Calculated properties

At the derived from HSE06, and from the study of self-trapping (r2SCAN, with the carrier's self-interaction removed) level, NaCaSbO₄ [Pnma] shows a calculated Eg − STH level depth of 2.20 eV.

At the derived from HSE06, and from the study of self-trapping (r2SCAN+rVV10, with the carrier's self-interaction removed) level, copper aluminum bromide (CuAlBr₄) [P4̄2c] shows a calculated Eg − STH level depth of 3.77 eV.